crystal & space group & method & result \\
\hline
orthorhombic NbRuAs & Pnma & r2SCAN & plasma frequency ω$_{p}$ 1.85 eV; √⟨v_F²⟩ 2.95 ×10⁵ m/s; ρ$_{0λ}$ product 44.2 ×10⁻¹⁶ Ω m²; smallest principal plasma frequency 1.49 eV; largest principal plasma frequency 2.11 eV; best-axis ρλ 37.7 ×10⁻¹⁶ Ω m² \\
triclinic RbCu$_{2}$OsCl$_{8}$ & P$\bar{1}$ & r2SCAN+U+rVV10 & formation enthalpy -0.94 eV atom⁻¹ \\
orthorhombic ZrAgZn$_{10}$ & Pmmm & r2SCAN & Im ε$_{inter}$ at ħω = 0.5 eV 47; Im ε$_{inter}$ at ħω = 0.75 eV 39; Im ε$_{inter}$ at ħω = 1 eV 35; Im ε$_{inter}$ at ħω = 1.25 eV 28; Im ε$_{inter}$ at ħω = 1.5 eV 26; Im ε$_{inter}$ at ħω = 2 eV 24 \\
monoclinic K$_{2}$Bi$_{2}$PaS$_{6}$ & C2/m & r2SCAN+rVV10 & computed bandgap 0.79 eV \\